First-principles data

DFT (PBEsol) run on single adatom of Ru on Cu(111) with one quarter of its top-layer sites taken by Ag (remark: not checked against measurements; the added element's arrangement is assumed) finished: hopping diffusion barrier E_hop along the lowest-barrier direction = 0.574 eV, energy barrier for the exchange mechanism with a surface atom = 0.857 eV